Calculated properties

* trigonal Li2BeO2 in #164, gap: HSE06, wavelength: 589, thickness: 500: an independent-particle absorption spectrum (r2SCAN+rVV10, shifted to HSE06's gap) calculated absorption onset relative to the band gap 0.01 eV, variation of the optical absorption onset with polarisation 0.30 eV, α(589 nm) 0.00 per μm, theoretical maximum solar cell efficiency for a film 500 nm thick 0.0 %, RI at 589 nm 1.75, Δn(589 nm) 0.030
* monoclinic Zn(HCO2)2 in #14: r²SCAN E_form -1.06 eV atom⁻¹
* tetragonal AgZn2GaTe4 in #111: DD-r2SCANH with spin-orbit coupling calculated electronic band gap 0.82 eV
* rhombohedral RbSbTe2 in #166: HSE calculated minimum direct energy gap 1.64 eV